| formula | symmetry | case | method | remark | result |
|---|---|---|---|---|---|
| magnesium tin oxide MgSn₂O₃ | - | 2D slab, uniaxial strain of +4% parallel to the shortest primitive vector | DFT (LDA) | - | energy relative to the unstrained cell 13.95 meV/atom; uniaxial stress, positive in tension 3.156 N/m |
| monoclinic InGa₃As₃Sb | Cm | uniaxial strain ∥ [001]: +3% | DFT-r2SCAN | - | energy relative to the unstrained cell 6.612 meV/atom; uniaxial stress, positive in tension 2.813 GPa |
| orthorhombic SnPbSi₂Ge₄ | Fmm2 | biaxial ε_∥ = -1.5%, (001) plane | GFN1-xTB (tight binding) | - | energy relative to the unstrained cell 3.174 meV/atom; mean in-plane stress, positive in tension -1.243 GPa |
| orthorhombic SnGeSi₂O₈ | Pmmm | (001) biaxial strain, ε_∥ = +3%, ε_⊥ = 0 | PET-MAD-S 1.6 (machine-learned potential) | - | energy relative to the unstrained cell 36.21 meV/atom; mean in-plane stress, positive in tension 19.32 GPa |
| trigonal intermetallic Ru₂IrCo | P3m1 | (0001) biaxial strain, ε_∥ = +2%, ε_⊥ = 0 | MACE-MPA-0 (machine-learned potential) | - | energy relative to the unstrained cell 25.10 meV/atom; mean in-plane stress, positive in tension 14.09 GPa |
| hexagonal intermetallic TaWCo₆ | P6̄m2 | biaxial ε_∥ = +1.5%, (112̄0) plane | PET-OMat-S (machine-learned potential) | - | energy relative to the unstrained cell 7.219 meV/atom; mean in-plane stress, positive in tension 6.409 GPa |
| tetragonal chromium iron nickel carbide Cr₃Fe₃Ni₂C₂ | P4̄m2 | uniaxial strain ∥ [110]: -1.6% | PET-OMat-S (machine-learned potential) | - | energy relative to the unstrained cell 1.770 meV/atom; uniaxial stress, positive in tension -3.465 GPa |
| SiSe2 | Ibam | +1.5% biaxial strain in the (100) plane | DFT (LDA) | - | energy relative to the unstrained cell 2.331 meV/atom; mean in-plane stress, positive in tension 0.928 GPa |
| β-lithium sulfate | P2₁/c | uniaxial strain ∥ [010]: -0.75% | MACE-MPA-0 (machine-learned potential) | - | energy relative to the unstrained cell 0.128 meV/atom; uniaxial stress, positive in tension -0.443 GPa |
| As₄P₃Br₃ | - | 2D slab, uniaxial strain of +2.4% parallel to the shortest primitive vector | PET-OMat-S (machine-learned potential) | - | energy relative to the unstrained cell 3.303 meV/atom; uniaxial stress, positive in tension 0.933 N/m |
| orthorhombic titanium tungsten niobium silicide TiW₂NbSi₄ | Pmm2 | uniaxial strain ∥ [100]: +1.6% | PET-OMat-S (machine-learned potential) | - | energy relative to the unstrained cell 0.722 meV/atom; uniaxial stress, positive in tension 0.919 GPa |
| tetragonal Ga₂NP | P4̄m2 | uniaxial strain ∥ [100]: -2.4% | PET-MAD-S 1.6 (machine-learned potential) | - | energy relative to the unstrained cell 5.359 meV/atom; uniaxial stress, positive in tension -4.482 GPa |
| monoclinic KFeSSe | Cc | biaxial ε_∥ = +2.4%, (001) plane | MACE-MPA-0 (machine-learned potential) | not the ground state | energy relative to the unstrained cell 2.833 meV/atom; mean in-plane stress, positive in tension 0.668 GPa |
| chromium silicon telluride | - | 2D slab, under an in-plane biaxial strain of +2% | PET-OMat-S (machine-learned potential) | - | energy relative to the unstrained cell 6.644 meV/atom; mean in-plane stress, positive in tension 1.282 N/m |
| cubic barium silver antimonide Ba₂AgSb | Fm3̄m | (110) biaxial strain, ε_∥ = +1%, ε_⊥ = 0 | PBE+D3(BJ) | - | energy relative to the unstrained cell 1.625 meV/atom; mean in-plane stress, positive in tension 0.723 GPa |
| rhombohedral ordered InP₀.₆As₀.₄ | R3m | biaxial ε_∥ = -1.2%, (0001) plane | DFT-PBEsol | - | energy relative to the unstrained cell 3.147 meV/atom; mean in-plane stress, positive in tension -1.599 GPa |
| CsTe2O6 | R-3m | +1% biaxial strain in the (11-20) plane | DFT-PBEsol | - | energy relative to the unstrained cell 2.239 meV/atom; mean in-plane stress, positive in tension 2.223 GPa |
| monoclinic ordered In₀.₅Ga₁.₅O₃ | Cm | uniaxial strain ∥ [100]: -2% | vdW-DF2 | - | energy relative to the unstrained cell 1.875 meV/atom; uniaxial stress, positive in tension -2.178 GPa |
| Y5Sb3 | P63/mcm | -1% uniaxial strain along [1-100] | PET-MAD-S 1.6 (machine-learned potential) | - | energy relative to the unstrained cell 1.005 meV/atom; uniaxial stress, positive in tension -1.158 GPa |
| monoclinic molybdenum chromium nitride Mo₅CrN₆ | C2/m | biaxial ε_∥ = -3%, (001) plane | SevenNet-0 (machine-learned potential) | - | energy relative to the unstrained cell 32.47 meV/atom; mean in-plane stress, positive in tension -18.59 GPa |
| ordered GaSe₀.₅S₀.₅ | - | 2D slab, under an in-plane biaxial strain of +2% | PET-OMat-S (machine-learned potential) | - | energy relative to the unstrained cell 6.539 meV/atom; mean in-plane stress, positive in tension 1.660 N/m |
| monoclinic ordered Al₁.₅Ga₀.₅O₃ | Cm | biaxial ε_∥ = +3%, (010) plane | PET-OMAD-S (machine-learned potential) | - | energy relative to the unstrained cell 21.51 meV/atom; mean in-plane stress, positive in tension 11.18 GPa |
| YbH2 | Pnma | +2% uniaxial strain along [100], other dimensions held | MACE-MPA-0 (machine-learned potential) | - | energy relative to the unstrained cell 1.329 meV/atom; uniaxial stress, positive in tension 1.814 GPa |
| cubic diamond (carbon) | - | biaxial ε_∥ = +1%, (001) plane | AIREBO (force field) | - | energy relative to the unstrained cell 4.117 meV/atom; mean in-plane stress, positive in tension 11.43 GPa |
| chalcopyrite CuBS₂ | - | biaxial ε_∥ = +1%, (001) plane | DFT-PBEsol | - | energy relative to the unstrained cell 1.320 meV/atom |
| cubic strontium zinc molybdenum oxide Sr₂ZnMoO₆ | Fm3̄m | biaxial ε_∥ = +0.75%, (110) plane | DFT-PBEsol | - | energy relative to the unstrained cell 0.983 meV/atom; mean in-plane stress, positive in tension 1.889 GPa |
| tetragonal strontium titanium tin oxide Sr₂TiSnO₆ | I4/m | +1.5% strain along [001], no Poisson relaxation | DFT-PBEsol | - | energy relative to the unstrained cell 2.427 meV/atom; uniaxial stress, positive in tension 4.431 GPa |
| monoclinic intermetallic Au₇Cu₃ | C2 | biaxial ε_∥ = -1.5%, (100) plane | DFT-PBE | doubtful | energy relative to the unstrained cell 1.867 meV/atom |
| BaSiO3 | Amm2 | +2% biaxial strain in the (001) plane, other dimensions held | RPBE | - | energy relative to the unstrained cell 7.675 meV/atom; mean in-plane stress, positive in tension 4.132 GPa |
| monoclinic ordered AlP₀.₇₅As₀.₂₅ | Cm | biaxial ε_∥ = +1.2%, (001) plane | GFN1-xTB (tight binding) | - | energy relative to the unstrained cell 2.188 meV/atom; mean in-plane stress, positive in tension 1.345 GPa |
| γ-tungsten(VI) oxide | - | uniaxial strain ∥ [100]: -1% | PET-OMAD-S (machine-learned potential) | - | energy relative to the unstrained cell 0.030 meV/atom; uniaxial stress, positive in tension -0.292 GPa |
| tetragonal intermetallic TiTa₃Co₈ | P4̄m2 | biaxial ε_∥ = -3%, (001) plane | PET-OMat-S (machine-learned potential) | - | energy relative to the unstrained cell 26.49 meV/atom; mean in-plane stress, positive in tension -11.77 GPa |